## Ag2Cu3Al5 [Cm], -0.8% biaxial strain in the (100) plane
PBEsol results
N(E) within ~0.2 eV of E_F: 0.228 states/eV per atom
strain energy: 1.238 meV/atom
avg. in-plane stress (+ = tension): -1.699 GPa

## Nb₂SnSSe₅ [P3m1]
TASK results
N(E) within ~0.2 eV of E_F: 0.490 states/eV per atom

## Co₂Cu₅Ni₅ [C2/m], under biaxial strain of -0.75% in the (001) plane
EAM (force field) results
strain energy: 0.766 meV/atom
avg. in-plane stress (+ = tension): -1.481 GPa

## La3In3Se2S4 [P1]
PBEsol results
atomic volume: 28.4 Å3/atom

## In2Al4P3As3 [P3m1]
PET-OMAD-S (machine-learned potential) results
heat of formation: -0.38 eV per atom

## SrPdFeP₂ [F222], in the unit cell of SrPdFeAs₂
PBEsol results
N(E) within ~0.4 eV of E_F: 0.546 states/eV per atom
maximum local spin moment: 2.133 Bohr magnetons

## CoFe5 [Amm2], on the lattice of CoNi5
PBEsol results
remark: doubtful
calculated bandgap: 0.00 eV

## CrGeO₄ [P4̄2₁m]
MACE-MPA-0 (machine-learned potential) results
remark: without LO-TO splitting
highest phonon wavenumber at q = 0 (without LO–TO splitting): 671 cm-1

## Pd₂AgCu₂In [P6̄m2]
LDA results
N(E) within ~0.2 eV of E_F: 0.350 states/eV per atom

## Pt2Cu3Al5 [P4/mmm], +1.2% uniaxial strain along [110]
MACE-MPA-0 (machine-learned potential) results
strain energy: 0.648 meV/atom
uniaxial stress σ (positive in tension): 1.240 GPa

## CaCdMn8As4 [P2/m]
PBEsol results
remark: doubtful: the cells may be in different spin or electronic states, so their differences needn't come from the stated change
N(E) within ~0.4 eV of E_F: 0.793 states/eV per atom
spin polarisation in the vicinity of the Fermi level: 18.89 %
maximum local spin moment: 2.328 Bohr magnetons

## C₈H₄N₂ [P2₁/c]
HSE06+D3 results
calculated bandgap: 4.35 eV

## B2 TiRu [Pm-3m], +1.5% uniaxial strain along [111], other dimensions held
HSE06 results
remark: doubtful: the run may have ended in a false, metastable or unconverged electronic or spin state
N(E) within ~0.2 eV of E_F: 0.146 states/eV per atom

## Cr2B [I4/mcm], at 3 GPa
HSE06 results
calculated bandgap: 0.00 eV
observed: Cr2B (tetragonal, I4/mcm) at ambient pressure: band gap = 0 eV (metallic, no gap)

## LaSc₃O₆ [Imm2], under biaxial strain of -0.5% in the (010) plane
PBEsol results
direction-averaged hole mass m_h (harmonic mean): 1.048 m₀
strain energy: 0.730 meV/atom
avg. in-plane stress (+ = tension): -1.676 GPa

## B₂NSb, sheet, in-plane strain: +1.5%, biaxial
r²SCAN results
remark: without LO-TO splitting
highest phonon wavenumber at q = 0 (without LO–TO splitting): 1100 cm-1

## Ga₆NP₄As [P3m1]
PBEsol results
atomic volume: 19.0 Å3/atom

## Sr₂Sc₂O₅ [P4/mmm], under uniaxial strain of -3% in the [100] direction, other dimensions fixed
LDA results
CBM effective mass: 0.74 m₀

## NaAcFeH6 [P3m1]
HSE06 results
CBM effective mass: 0.98 m₀

## ZnAu2Ga [P63/mmc], at 2.5 GPa
r²SCAN results
lattice parameter a: 4.297 Å
lattice constant c: 8.545 Å
ρ_calc: 12.86 g/cm3
mean nearest-neighbor separation: 2.659 Å
smallest first-neighbour distance of gallium: 2.604 Å
maximum distance from Ga to its first-shell neighbors: 2.604 Å

## Sc6IrCo5 [Cmmm], +3% uniaxial strain along [001]
HSE06 results
N(E) within ~0.4 eV of E_F: 0.324 states/eV per atom
spin polarisation in the vicinity of the Fermi level: -5.11 %
maximum local spin moment: 1.381 Bohr magnetons

## AlSe₂ [P1]
PBEsol results
polycrystalline Poisson's ratio ν (Hill average): 0.228
polycrystalline longitudinal sound velocity: 3.529 km s⁻¹
v_t (polycrystal): 2.094 km s⁻¹
Debye temperature derived from elastic moduli: 240.2 K

## Ca₂RuCoSn₄ [Amm2]
PBEsol results
atomic volume: 21.2 Å3/atom

## CaLa₂Zn₆ [P6/mmm]
MACE-MPA-0 (machine-learned potential) results
heat of formation: -0.33 eV per atom